{"compound": "α-cristobalite SiO2(101) with 4.9 single silanols per nm²", "system": "band of the Hf-O stretch of O bonded to C and Hf (mixed with the rock of CH3 bonded to C; skeletal bend at CH bonded to two C and O; 2 modes per cell) at the reacting site after the step O-H* + Hf(OiPr)4 → O-Hf(OiPr)3* + iPrOH, 1.6 nm² cell", "method": "PBEsol", "remark": "not checked against measurements; another conformer than in r2SCAN+rVV10; the product may have lower forms", "integrated IR absorption intensity per cell, polarised along the surface normal [km/mol]": 11}